Crystal  System  Functional  Remark  Total reaction energy per atom removed [eV]
fluorinated (-111) facet of m-ZrO2 carrying 18.0 F per square nanometre  reaction Zr* + 4 F* + 2 Htfac(g) → Zr vacancy + ZrF2(tfac)2(g) + 2 HF(g) (tfac = trifluoroacetylacetonate) at a top Zr atom (originally bonded to 6 F; already out on the surface, 6.4 Å from its lattice site), in a rebuilt form of the surface, 1.33 nm² cell  HSE06-D3(BJ)//r2SCAN+rVV10  r2SCAN+rVV10 missed its lab check on which materials etch; the surface has many rebuilt forms, and lower ones may exist; the surface is metastable, as it has a lower form  2.09
fluorinated rutile SnO2(110) slab with 9.3 surface F per nm²  reaction Sn* + 4 F* + 4 HBr(g) → Sn vacancy + SnBr4(g) + 4 HF(g) at a top Sn atom (originally bonded to 5 O and 1 F), 1.29 nm² cell  RPBE//r2SCAN+rVV10  r2SCAN+rVV10 missed its lab check on which materials etch; sensitive to the slab's thickness  0.61